Q: What does PBE0-D3(BJ)/SMD//B3LYP-D4 with 12 explicit outer waters give for [Au(H2O)4]³⁺(aq) + NH3(aq) ⇌ [Au(NH3)(H2O)3]³⁺(aq) + H2O (remark: the same calculation in ωB97M-V/SMD missed its lab check; the method's mean absolute error on like measurements is 2.2 log units)?
A: The log10 of the binding constant at 25 °C is 14.5.

Task: estimate the ωB97M-V/SMD//B3LYP-D4 with no outer waters result for [Cd(NH2OH)(H2O)5]²⁺ + NH2OH = [Cd(NH2OH)2(H2O)5]²⁺ (aqueous) (ligand, in any protonation state: hydroxylamine) (remark: this method missed its lab check; the method's mean absolute error on like measurements is 8.1 log units).
Answer: log10 of the binding constant at 25 °C -0.8 and standard Gibbs energy of reaction at 25 °C 4.3 kJ/mol

Task: estimate the LC-ωPBE-D3(BJ)/SMD//B3LYP-D4 with no outer waters result for F⁻ binding to [ZrF3(H2O)5]⁺ in water (giving [ZrF4(H2O)4] + H2O) (remark: the same calculation in ωB97M-V/SMD missed its lab check; the method's mean absolute error on like measurements is 8.8 log units).
Answer: log10 of the binding constant at 25 °C 20.9

Task: estimate the r2SCAN-D4/SMD//B3LYP-D4 with 12 explicit outer waters result for the conversion of [Co(H2O)6]²⁺ to the neutral complex [Co(C4H2O4)(H2O)5] in aqueous solution by uptake of C4H2O4²⁻ and loss of H2O (ligand, in any protonation state: maleate) (remark: the same calculation in ωB97M-V/SMD missed its lab check; the method's mean absolute error on like measurements is 1.9 log units).
Answer: log10 of the binding constant at 25 °C 6.3

Task: estimate the r2SCAN-D4/SMD//B3LYP-D4 with no outer waters result for the displacement of one H2O from [Co(H2O)6]²⁺(aq) by C3H3N2⁻(aq) to form [Co(C3H4N2)(OH)(H2O)4]⁺(aq) (ligand, in any protonation state: pyrazole) (remark: the same calculation in ωB97M-V/SMD missed its lab check; the method's mean absolute error on like measurements is 8.8 log units).
Answer: log10 of the binding constant at 25 °C 14.3

Q: What does ωB97M-V/SMD//B3LYP-D4 with no outer waters give for the aqueous equilibrium [Ga(H2O)6]³⁺ + CH3O3S⁻ ⇌ [Ga(CH3O3S)(H2O)5]²⁺ + H2O (ligand, in any protonation state: methanesulfonate) (remark: this method missed its lab check; the method's mean absolute error on like measurements is 8.1 log units)?
A: The log10 of the binding constant at 25 °C is 4.8 and the standard Gibbs energy of reaction at 25 °C is -27.4 kJ/mol.

Q: What does r2SCAN-D4/SMD//B3LYP-D4 with 12 explicit outer waters give for [Co(H2O)6]²⁺ + C2H2O2S²⁻ = [Co(C2H2O2S)(H2O)4] + 2 H2O (aqueous) (ligand, in any protonation state: thioglycolate) (remark: the same calculation in ωB97M-V/SMD missed its lab check; the method's mean absolute error on like measurements is 1.9 log units)?
A: The log10 of the binding constant at 25 °C is 11.0.

Task: estimate the r2SCAN-D4/SMD//B3LYP-D4 with 12 explicit outer waters result for [Cu(H2O)6]²⁺ + NH2OH ⇌ [Cu(NH2OH)(H2O)5]²⁺ + H2O in water (ligand, in any protonation state: hydroxylamine) (remark: the same calculation in ωB97M-V/SMD missed its lab check; the method's mean absolute error on like measurements is 1.9 log units).
Answer: log10 of the binding constant at 25 °C 5.8